Calculations on HfZr3Se4Te4 in #8 with LDA yield a DOS near EF (about ±0.4 eV) of 0.246 states/eV per atom.